With PET-MAD-S 1.6 (machine-learned potential), we obtain for F_S in ordered W0.5Mo0.5OS (P-6m2) (1-in-8 replacement) (remark: doubtful: it includes the strain energy of another functional's geometry) a substitution energy of -1.4 eV. With DFT-LDA, we obtain for N_C in Zr2CS MAX phase (P63/mmc) (1-in-8 replacement) (remark: doubtful: it includes the strain energy of another functional's geometry) a substitution energy of -2.1 eV. Calculations on Mn substituting for Fe in FeNi2 (I4/mmm) (1 in 9) with GGA-PBEsol yield a substitution energy of 0.3 eV. Calculations on C_N in WHfN2 (P-6m2) (1-in-18 replacement) with GGA-PBE yield a substitution energy of 0.4 eV. With PET-OMat-S (machine-learned potential), we obtain for P_S in ordered PtS0.5TeSe0.5 (P3m1) (1-in-4 replacement) (remark: doubtful: it includes the strain energy of another functional's geometry) a substitution energy of 0.2 eV. With PET-OMat-S (machine-learned potential), we obtain for B substituting for Si (site 2 of 8) in GeSi2 (P1) (1 in 16) a substitution energy of 0.6 eV. Calculations on Zn substituting for Al in FeAl (Pm-3m) (1 in 16) with PET-OMat-S (machine-learned potential) yield a substitution energy of 1.1 eV. Calculations on Te_Sb in ordered GaP0.5Sb0.5 (P3m1) (1-in-9 replacement) with MACE-MPA-0 (machine-learned potential) yield a substitution energy of -0.4 eV.